Computed values

Within vdW-DF2, monoclinic Cs₄CrSe₂S₂ (C2) (remark: doubtful: it includes the strain energy of another functional's geometry) is found to have an enthalpy of mixing ΔH_mix from the I-42m end members Cs₄CrSe₄ and Cs₄CrS₄ of 0.481 meV/atom.

Within HSE06, a cadmium-for-magnesium substitution in layered hexagonal MgMoN₂ (substituted fraction x = 1/8) is found to have a theoretical largest E_g near the Fermi energy of 1.192 eV and a theoretical E_gap (HOMO-LUMO) of 1.192 eV.

cubic Sc₂Ni₆B(1 1 1) surface (Fm-3m) (t_film = 13.0 Å) was studied in HSE06, where its E_vac − E_F equals 4.44 eV.

La4Ir4Zn3Pd (P2/m) was studied in PBEsol, where its mean atomic volume equals 18.6 Å3/atom.